First-principles data

| Crystal | Symmetry | System | Theory | Br–Ge nearest-neighbour bond length for charge +1 [angstrom] | off-centre displacement of the Br atom at charge +1 [angstrom] | Br–Ge nearest-neighbour bond length for charge -1 [angstrom] | off-centre displacement of the Br atom at charge -1 [angstrom] |
|---|---|---|---|---|---|---|---|
| triclinic Ge4SeS3 | P-1, no. 2 | bromine at the sulfur position, an ordered alloy, on the 2i site with 3 Ge neighbours at a mean 2.44 Å | HSE06 | 2.67 | 0.03 | 2.68 | 0.37 |